First-principles data

HSE06 + spin-orbit coupling gives electrons in Cs2TeO3 [P321] a maximum PF/τ at 300 K of 10 ×10¹⁰ W/(m K² s), a maximum PF/τ at 600 K of 19 ×10¹⁰ W/(m K² s) and a maximum PF/τ at 900 K of 22 ×10¹⁰ W/(m K² s).
HSE06 + spin-orbit coupling predicts that conduction-band electrons in Al2GeO5 [Cmcm, no. 63] has a maximum PF/τ at 300 K of 2.8 ×10¹⁰ W/(m K² s), a maximum PF/τ at 600 K of 7.5 ×10¹⁰ W/(m K² s) and a maximum PF/τ at 900 K of 13 ×10¹⁰ W/(m K² s).
r2SCAN + spin-orbit coupling predicts that conduction-band electrons in SiAsS [P-1, no. 2] has a maximum PF/τ at 300 K of 9.5 ×10¹⁰ W/(m K² s), a maximum PF/τ at 600 K of 24 ×10¹⁰ W/(m K² s) and a maximum PF/τ at 900 K of 45 ×10¹⁰ W/(m K² s).
r2SCAN + spin-orbit coupling gives holes in CuZn2AlTe4 [I-42m, no. 121] a maximum PF/τ at 300 K of 5.8 ×10¹⁰ W/(m K² s), a maximum PF/τ at 600 K of 18 ×10¹⁰ W/(m K² s) and a maximum PF/τ at 900 K of 35 ×10¹⁰ W/(m K² s).
HSE06 + spin-orbit coupling gives conduction-band electrons in hilgardite-1A (Ca2B5O9Cl·H2O) a maximum PF/τ at 300 K of 3.2 ×10¹⁰ W/(m K² s), a maximum PF/τ at 600 K of 8.5 ×10¹⁰ W/(m K² s) and a maximum PF/τ at 900 K of 15 ×10¹⁰ W/(m K² s).
HSE06 + spin-orbit coupling predicts that conduction-band electrons in Sr(OH)Cl·4H2O [P-1, no. 2] has a maximum PF/τ at 300 K of 3.0 ×10¹⁰ W/(m K² s), a maximum PF/τ at 600 K of 8.2 ×10¹⁰ W/(m K² s) and a maximum PF/τ at 900 K of 15 ×10¹⁰ W/(m K² s).
r2SCAN + spin-orbit coupling predicts that holes in NASICON-type sodium titanium phosphate has a maximum PF/τ at 300 K of 6.8 ×10¹⁰ W/(m K² s), a maximum PF/τ at 600 K of 13 ×10¹⁰ W/(m K² s) and a maximum PF/τ at 900 K of 15 ×10¹⁰ W/(m K² s).
HSE06 + spin-orbit coupling predicts that holes in Zn5TeSe4 [R3m, no. 160] has a maximum PF/τ at 300 K of 3.2 ×10¹⁰ W/(m K² s), a maximum PF/τ at 600 K of 5.5 ×10¹⁰ W/(m K² s) and a maximum PF/τ at 900 K of 7.6 ×10¹⁰ W/(m K² s).
r2SCAN + spin-orbit coupling predicts that electrons in K2GeF6 [P-3m1] has a maximum PF/τ at 300 K of 3.4 ×10¹⁰ W/(m K² s), a maximum PF/τ at 600 K of 9.2 ×10¹⁰ W/(m K² s) and a maximum PF/τ at 900 K of 16 ×10¹⁰ W/(m K² s).
r2SCAN + spin-orbit coupling predicts that holes in Ag3AsO4 (silver arsenate) [P-43n, no. 218] (remark: The undoped crystal's own electrons and holes change the coefficient by 10 μV/K or more up to 10²⁰ per cm³ at 300 K, up to 10²⁰ at 600 K and up to 10²¹ at 900 K, and the second set's often at heavier doping and lower temperature too. Those values, of which some even have their sign reversed, hang on the gap, and on giving electrons and holes the same relaxation time. r2SCAN usually makes a gap too narrow. HSE06 gives these bands a gap of 1.23 eV) has a maximum PF/τ at 300 K of 17 ×10¹⁰ W/(m K² s), a maximum PF/τ at 600 K of 26 ×10¹⁰ W/(m K² s) and a maximum PF/τ at 900 K of 20 ×10¹⁰ W/(m K² s).
HSE06 + spin-orbit coupling gives holes in AuGeAs [C2, no. 5] a maximum PF/τ at 300 K of 16 ×10¹⁰ W/(m K² s), a maximum PF/τ at 600 K of 55 ×10¹⁰ W/(m K² s) and a maximum PF/τ at 900 K of 99 ×10¹⁰ W/(m K² s).
HSE06 + spin-orbit coupling predicts that holes in BiInWO6 [P-31c, no. 163] has a largest ratio of power factor to scattering time at 300 K with a thermopower of at least 100 μV/K in magnitude of 2.9 ×10¹⁰ W/(m K² s), a largest ratio of power factor to scattering time at 600 K with a thermopower of at least 100 μV/K in magnitude of 8.1 ×10¹⁰ W/(m K² s) and a largest ratio of power factor to scattering time at 900 K with a thermopower of at least 100 μV/K in magnitude of 20 ×10¹⁰ W/(m K² s).